Simulation summary

r2SCAN+rVV10 predicts that the reaction [C4H9S]* + W(CO)6 → [C4H9S]W(CO)5* + CO at a full inhibitor layer of butanethiol (bound by BuSH → C4H9S* + ½ H2; 5.6 per nm²), less one molecule per cell, on clean (100)-oriented TiN surface (1.78 nm² cell) (remark: an unconfirmed saddle; the reference layer relaxed to a lower form) has a reacting W-S distance at the transition state of 3.10 Å and a reacting W-C distance at the transition state of 2.64 Å.